Computed values

According to r²SCAN, Cd3Hg2ZnTe6 (Cm, no. 8) has a volume of 34 Å³/atom.
At the HISS level, TaGe2 (I4/mmm) shows a theoretical band gap of 0.0 eV. Experimentally, TaGe2 (C40, P6222) has a band gap of 0 eV (a metal, no gap).